The recoil ejection of OH from the surface of chlorinated α-Al2O3(0001), with 5.1 terminal Cl and 5.1 bridging OH per nm² (1.37 nm² cell, 0 K, one simulation of a 10.66 eV kick along the outward normal to the whole OH unit, which is anchored by 3 O-Al bonds and whose O sits 2.63 Å below the top atom) was studied in r2SCAN molecular dynamics, where its force pulling the OH back (at 4.97 fs) equals 3.24 eV/Å, its force pulling the OH back (at 10.11 fs) equals 5.42 eV/Å, its force pulling the OH back (at 16.09 fs) equals 6.49 eV/Å, its force pulling the OH back (at 24.46 fs) equals 2.80 eV/Å, its force pulling the OH back (at 36.46 fs) equals 0.42 eV/Å and its force pulling the OH back (at 49.96 fs) equals 0.27 eV/Å.